DFT results

At the r2SCAN+U+rVV10 level, monoclinic Cu5GaO23RuV6 [P21] shows a mean atomic volume of 11 A^3/atom. At the r2SCAN+rVV10 level, monoclinic Ag2CsS3SeV [C2] shows a calculated band gap Eg of 1.1 eV. At the DFT-r2SCAN level, a neutral nickel monovacancy (V_Ni) in tetragonal NiPtZn2 [P4/mmm] (Ni-rich chemical potentials) shows an energy of formation of 0.6 eV. According to G0W0 with spin-orbit coupling, orthorhombic AsIn3Se3 [Pmn21] has a calculated band gap Eg of 1.2 eV.